Compound  Space group  Case  Method  Remark  Result
MgCu2P2O8  P1  neutral interstitial phosphorus (P_i), 26-atom cell  GAM  doubtful: the moment doesn't fit the electron count, so bands are partly filled on this k-mesh  net spin moment of the cell 1.37 μB; largest spin moment on one atom 0.279 μB
BiSO  I4/mmm  neutral bismuth vacancy (VBi), 30-atom cell  LDA  doubtful  net spin moment of the cell 0.001 μB; largest spin moment on one atom 0.000 μB
SrBiO3  R3  N substituting for O (site 1 of 2), 4.17% N  r2SCAN  -  net spin moment of the cell 0.999 μB; largest spin moment on one atom 0.315 μB
tetragonal perovskite PbTiO3  -  carbon atom occupying an oxygen lattice site (CO) (1-fold site), 1 in 18  r2SCAN  -  net spin moment of the cell 2 μB; largest spin moment on one atom 0.914 μB
Ba2Sc2O5  Cm  nitrogen atom occupying an oxygen lattice site (NO) (4-fold site), 1 in 20  r2SCAN+D3(BJ)-ATM  -  net spin moment of the cell 1 μB; largest spin moment on one atom 0.694 μB
Rb2MgMnF6  Fm-3m  neutral magnesium vacancy (VMg), 40-atom cell  r2SCAN+rVV10  -  net spin moment of the cell 18 μB; largest spin moment on one atom 4.447 μB
Ba3SrNb2O9  P-3m1  scandium atom occupying a niobium lattice site (ScNb), 1 in 4  TASK  -  net spin moment of the cell 2.003 μB; largest spin moment on one atom 0.593 μB
NaZr2VF11  C2/m  O substituting for F (site 4 of 5), 1 in 22  rMS-RPBEl  -  net spin moment of the cell 5 μB; largest spin moment on one atom 2.371 μB
In2Al2NP3  Pmm2  carbon atom occupying a phosphorus lattice site (CP) (site 1 of 2), 1 in 12  AM05  doubtful  net spin moment of the cell 0.008 μB; largest spin moment on one atom 0.001 μB
CsCl-type BeTi  -  copper atom occupying a titanium lattice site (CuTi), 1 in 32  PBEsol  doubtful  net spin moment of the cell 0.374 μB; largest spin moment on one atom 0.025 μB
Ba2F2BrI  P4mm  neutral hydrogen in an interstitial position (H_i), 24-atom cell  LDA  -  net spin moment of the cell 1 μB; largest spin moment on one atom 0.496 μB
MgPt2Ni  P4/mmm  neutral magnesium vacancy (VMg), 32-atom cell  HSE06  doubtful  net spin moment of the cell 13.03 μB
Zn2HfO4  Imma  neutral Hf vacancy, 28-atom cell  r2SCAN  -  net spin moment of the cell 4.001 μB
Cs2PoI6  Fm-3m  tantalum atom occupying a polonium lattice site (TaPo), 1 in 4  r2SCAN  -  net spin moment of the cell 0.980 μB; largest spin moment on one atom 0.756 μB
Cd3HgZn3S7  R3m  neutral Cd vacancy (site 2 of 3), 42-atom cell  r2SCAN  doubtful: the moment doesn't fit the electron count, so bands are partly filled on this k-mesh  net spin moment of the cell 1 μB; largest spin moment on one atom 0.231 μB
Sr3AlO4F  I4/mcm  Ge substituting for Al, 1 in 4  mTASK  -  net spin moment of the cell 1.006 μB; largest spin moment on one atom 0.256 μB
pyrochlore Ca2Ru2O7  -  osmium atom occupying a ruthenium lattice site (OsRu), 1 in 8  r2SCAN  doubtful: two programs disagree under PBEsol  net spin moment of the cell 0.467 μB; largest spin moment on one atom 1.564 μB
TiO2-II  -  copper atom occupying a titanium lattice site (CuTi), 25% Cu  PBEsol  -  net spin moment of the cell 0.936 μB; largest spin moment on one atom 0.408 μB
AsNbO4  P-1  neutral copper in an interstitial position (Cu_i), 36-atom cell  PBEsol  doubtful: the moment doesn't fit the electron count, so bands are partly filled on this k-mesh  net spin moment of the cell 0.513 μB; largest spin moment on one atom 0.158 μB
CdGa2Se2Te2  C2  arsenic atom occupying a tellurium lattice site (AsTe), 1 in 10  r2SCAN  -  net spin moment of the cell 1 μB; largest spin moment on one atom 0.403 μB
ScAl2B3N6  Cm  O substituting for N (site 3 of 6), 16.7% O  rev-vdW-DF2  doubtful: the moment doesn't fit the electron count, so bands are partly filled on this k-mesh  net spin moment of the cell 0.555 μB; largest spin moment on one atom 0.242 μB
MgSc2GeO6  R3  Sb substituting for Ge, 25% Sb  r2SCAN+rVV10  -  net spin moment of the cell 1 μB; largest spin moment on one atom 0.268 μB
Al3As2Sb  Pm  neutral arsenic vacancy (VAs) (site 3 of 4), 48-atom cell  PBEsol+D3(BJ)  -  net spin moment of the cell 0.995 μB; largest spin moment on one atom 0.085 μB
GaSH  P1  P substituting for S (site 1 of 2), 1 in 8  r2SCAN+rVV10  -  net spin moment of the cell 1 μB; largest spin moment on one atom 0.293 μB